Simulation summary

r2SCAN predicts that In2GeO2 (space group P2/m, #10) has a density of 5.71 g/cm³, an energy above competing phases of 19 meV/atom and a cohesive energy of 4.09 eV/atom.
r2SCAN gives Pt5NiSb (space group P4/mmm, #123) a density of 16.62 g/cm³, an energy above competing phases of 27 meV/atom, a cohesive energy of 5.27 eV/atom and a states at Fermi level of 0.60 per eV per atom.
r2SCAN predicts that CuY3O5 (space group Pbam, #55) has a density of 5.22 g/cm³, an energy above competing phases of 119 meV/atom and a cohesive energy of 6.58 eV/atom.
r2SCAN gives Sc2Re (space group R-3m) a density of 7.39 g/cm³, an energy above competing phases of 60 meV/atom, a cohesive energy of 5.33 eV/atom and a states at Fermi level of 0.99 per eV per atom.
r2SCAN gives HgCuF7 (space group P-1, #2) a density of 5.00 g/cm³, an energy above competing phases of 68 meV/atom and a cohesive energy of 2.43 eV/atom.
r2SCAN gives La2CuSiN4 (space group P-1) a density of 5.88 g/cm³, an energy above competing phases of 131 meV/atom, a cohesive energy of 5.57 eV/atom and a states at Fermi level of 0.08 per eV per atom.
r2SCAN predicts that Ag2CuHf (space group P4, #75) has a density of 10.87 g/cm³, an energy above competing phases of 147 meV/atom, a cohesive energy of 3.95 eV/atom and a states at Fermi level of 0.50 per eV per atom.
r2SCAN+rVV10 gives Zn3Mn2Sb4 (space group P-3m1, #164) a density of 6.68 g/cm³, an energy above competing phases of 114 meV/atom, a cohesive energy of 2.59 eV/atom and a states at Fermi level of 0.23 per eV per atom.
r2SCAN gives W6Ti14N21 (space group P-31m, #162) (no spin) a density of 8.56 g/cm³, a cohesive energy of 6.65 eV/atom and a states at Fermi level of 0.405 per eV per atom.
r2SCAN gives Pt16B15N10 (space group P-4, #81) (no spin) a density of 13.59 g/cm³, a cohesive energy of 6.08 eV/atom and a states at Fermi level of 0.423 per eV per atom.
r2SCAN predicts that Ni15S32 (space group R-3, #148) has a density of 4.34 g/cm³, an energy above competing phases of 5 meV/atom, a cohesive energy of 3.90 eV/atom and a states at Fermi level of 0.08 per eV per atom.
r2SCAN gives Sc2Ge5 (space group Cmmm, #65) a density of 5.89 g/cm³, an energy above competing phases of 144 meV/atom, a cohesive energy of 4.29 eV/atom and a states at Fermi level of 0.32 per eV per atom.